Simulation summary

wz-AlN:B,Gd with 8.33% B and 8.33% Gd as percentages of all cation sites, fully relaxed Al40B4Gd4N48 supercell, one special quasi-random structure; GGA-PBEsol; clamped static relative permittivity perpendicular to the c axis: 10.14; static relative permittivity ε_r along c at constant strain: 11.61
lutetium-doped wurtzite GaN (4.17% of cation sites), fully relaxed Ga46Lu2N48 supercell, one special quasi-random structure; r2SCAN+rVV10 (remark: not checked against measurements); clamped static relative permittivity perpendicular to the c axis: 9.69; static relative permittivity ε_r along c at constant strain: 10.76